DFT results

crystal, case, method, "E_abs(Bi³⁺, A band) [eV]"
B1 CaS, ion: Bi3+, "r2SCAN with spin-orbit coupling, ΔSCF scaled to measurement", 3.08